Within r2SCAN meta-GGA, the (100) surface of SrGeO3 (P21/c) (ending in O over Sr) is found to have an outward relaxation of surface O atoms relative to the slab center of -0.06 Å.
A random alloy of Mg0.75Mn0.25V2O4 (I41/a) was studied in HSE06 hybrid DFT, where its computed electronic band gap equals 2.66 eV.
Within HSE06 hybrid DFT, a (011)-oriented surface of Sr5Zr3F22 (P21212, orthorhombic) (F-terminated, with 2 F, F and F beneath, from the bulk band edges) is found to have a VBM depth below vacuum of 10.03 eV.
A (110)-oriented surface of Co2Ni (Cmcm, orthorhombic) (terminated by a half-occupied layer of Co, with CoNi beneath) was studied in r2SCAN meta-GGA, where its specific surface energy equals 2.72 J m⁻².
Within r2SCAN with HSE06 band edges, a missing W atom (v_W) in La3CoWO6S3 (P63/m, hexagonal) (in the growth limit that most favours this defect) is found to have a defect formation energy E^f for a mid-gap Fermi level of 6.68 eV.
Within HSE06 hybrid DFT, migration of the Sn_Al–v_Al pair in θ-alumina (C2/m, monoclinic) (q = -2) (remark: The r2SCAN search in the smaller supercell gave a path whose top lies 0.3 eV above this path's highest saddle in that same cell) is found to have a migration barrier along [0 1 0] of 2.69 eV.
Ca6SnO8 (Fm-3m, cubic) was studied in r2SCAN with HSE06 band edges, where its p-type doping limit above the VBM equals 1.91 eV and its depth of the n-type pinning level below EC equals 0.51 eV.
A (010)-oriented surface of K(H2SO4)(HSO4) (P21/c, monoclinic) (O-terminated, with a half-occupied layer of S2O4, H, H, O and HO beneath) was studied in r2SCAN meta-GGA, where its outward relaxation of surface O atoms relative to the slab center equals -0.22 Å.
Within r2SCAN meta-GGA, a (001)-oriented surface of Ba2CoAuN (P4/mmm, tetragonal) (Ba2N-terminated, with CoAu beneath) is found to have a workfunction of 2.39 eV.
A Zn dopant on a Li site (Zn_Li) in Li2Pt(IO3)6 (P3, trigonal) (Wyck. 1a, frac. coords. 0 0 0) was studied in r2SCAN with HSE06 band edges, where its ZPL position for hole capture by a center of charge 0 equals 2.31 eV, its Franck–Condon relaxation energy on hole trapping by the 0 charge state equals 1.03 eV, its mean phonon energy of the q → q + 1 hole-capture transition with q = 0 equals 57 meV, its lower limit of the Huang-Rhys parameter for hole capture at q = 0 equals 18.2, its classical hole capture barrier (q = 0) equals 0.40 eV and its PL peak position for radiative hole capture by the 0 charge state equals 1.28 eV.
The (210) surface of FeCoP (Pnma) (ending in P over Fe) was studied in r2SCAN meta-GGA, where its outward relaxation of surface P atoms relative to the slab center equals 0.18 Å.
The (100) surface of Hf2NiP (P21/m) (ending in P over Hf) was studied in r2SCAN meta-GGA, where its isotropic surface stress f (tensile positive) equals 0.2 N/m.
Within r2SCAN meta-GGA, a (0001)-oriented surface of sudburyite (palladium antimonide) (P63/mmc, hexagonal) (Sb-terminated, with Pd beneath) is found to have a workfunction of 4.74 eV.
The (101) surface of CaSeO4 (I41/a) (ending in Ca over O, from the bulk band edges) was studied in r2SCAN meta-GGA, where its VBM depth below vacuum equals 6.82 eV.
A (100)-oriented surface of orthorhombic lanthanum gallate (Pnma, orthorhombic) (O-terminated, with LaGaO beneath, from the bulk band edges) was studied in r2SCAN meta-GGA, where its VBM depth below vacuum equals 6.62 eV.
Within r2SCAN+rVV10 with HSE06 band edges, Ag2SnTeS2 (Imm2, orthorhombic) is found to have a p-type doping limit above the VBM of -0.19 eV.